{"formula": "chalcopyrite BeSiAs2", "xc": "PET-OMAD-S (machine-learned potential)", "elastic modulus C44 [GPa]": 66.44, "maximum zone-centre vibrational frequency of the computational cell [cm^-1]": 557.7, "Poisson's ratio (Hill)": 0.224, "longitudinal sound speed in the polycrystalline material [km s⁻¹]": 5.930, "transverse acoustic velocity v_T in polycrystalline form [km s⁻¹]": 3.538, "elastic-constant Debye temperature T_D [K]": 438.4}
{"formula": "Hg2Cd4SeTe5", "sg": "P3m1", "xc": "MACE-MPA-0 (machine-learned potential)", "elastic modulus C44 [GPa]": 10.18, "Poisson's ratio (Hill)": 0.340, "longitudinal sound speed in the polycrystalline material [km s⁻¹]": 2.875, "transverse acoustic velocity v_T in polycrystalline form [km s⁻¹]": 1.415, "elastic-constant Debye temperature T_D [K]": 143.4}
{"formula": "Ge3Si2C", "sg": "I-4m2", "xc": "PET-MAD-S 1.6 (machine-learned potential)", "elastic modulus C44 [GPa]": 75.66, "Poisson's ratio (Hill)": 0.245, "Vickers hardness predicted by an empirical model [GPa]": 9.274, "longitudinal sound speed in the polycrystalline material [km s⁻¹]": 6.435, "transverse acoustic velocity v_T in polycrystalline form [km s⁻¹]": 3.738, "elastic-constant Debye temperature T_D [K]": 471.1}
{"formula": "Ti6GaO", "sg": "R-3", "xc": "MACE-MPA-0 (machine-learned potential)", "elastic modulus C44 [GPa]": 28.75, "Poisson's ratio (Hill)": 0.409, "longitudinal sound speed in the polycrystalline material [km s⁻¹]": 5.655, "transverse acoustic velocity v_T in polycrystalline form [km s⁻¹]": 2.218, "elastic-constant Debye temperature T_D [K]": 302.9}
{"formula": "Ti8Hg", "sg": "I4/mmm", "xc": "PET-MAD-S 1.6 (machine-learned potential)", "elastic modulus C44 [GPa]": 72.75, "Poisson's ratio (Hill)": 0.305, "longitudinal sound speed in the polycrystalline material [km s⁻¹]": 5.181, "transverse acoustic velocity v_T in polycrystalline form [km s⁻¹]": 2.747, "elastic-constant Debye temperature T_D [K]": 352.1}
{"formula": "Ag2CaSnS4", "sg": "I-42m", "xc": "PET-MAD-S 1.6 (machine-learned potential)", "elastic modulus C44 [GPa]": 12.10, "Poisson's ratio (Hill)": 0.424}
{"formula": "Cu8SF6", "sg": "R-3", "xc": "DFT (PBEsol)", "elastic modulus C44 [GPa]": 8.86, "Poisson's ratio (Hill)": 0.459, "longitudinal sound speed in the polycrystalline material [km s⁻¹]": 3.530, "transverse acoustic velocity v_T in polycrystalline form [km s⁻¹]": 0.969, "elastic-constant Debye temperature T_D [K]": 144.1}
{"formula": "WCo2Ni", "sg": "I4/mmm", "xc": "SevenNet-0 (machine-learned potential)", "elastic modulus C44 [GPa]": 120.0, "Poisson's ratio (Hill)": 0.366, "longitudinal sound speed in the polycrystalline material [km s⁻¹]": 5.148, "transverse acoustic velocity v_T in polycrystalline form [km s⁻¹]": 2.367, "elastic-constant Debye temperature T_D [K]": 348.3}
{"formula": "TaNbCu3Al3", "sg": "P4mm", "xc": "PET-OMAD-S (machine-learned potential)", "elastic modulus C44 [GPa]": 70.46, "Poisson's ratio (Hill)": 0.299, "longitudinal sound speed in the polycrystalline material [km s⁻¹]": 5.327, "transverse acoustic velocity v_T in polycrystalline form [km s⁻¹]": 2.854, "elastic-constant Debye temperature T_D [K]": 389.4}
{"formula": "ordered Hg0.75Zn0.25Se0.5Te0.5", "sg": "R3m", "xc": "Stillinger-Weber (force field)", "elastic modulus C44 [GPa]": 15.52, "Poisson's ratio (Hill)": 0.341, "longitudinal sound speed in the polycrystalline material [km s⁻¹]": 3.068, "transverse acoustic velocity v_T in polycrystalline form [km s⁻¹]": 1.508, "elastic-constant Debye temperature T_D [K]": 163.1}
{"formula": "ordered Ga0.4Sc0.4Al0.2N", "sg": "R3m", "xc": "PET-OMat-S (machine-learned potential)", "elastic modulus C44 [GPa]": 113.3, "Poisson's ratio (Hill)": 0.240, "longitudinal sound speed in the polycrystalline material [km s⁻¹]": 8.360, "transverse acoustic velocity v_T in polycrystalline form [km s⁻¹]": 4.891, "elastic-constant Debye temperature T_D [K]": 744.2}
{"formula": "TiWV2Ge2", "sg": "P4mm", "xc": "PET-MAD-S 1.6 (machine-learned potential)", "remark": "doubtful: the cell is unstable against strain in DFT", "elastic modulus C44 [GPa]": 75.79, "Poisson's ratio (Hill)": 0.372}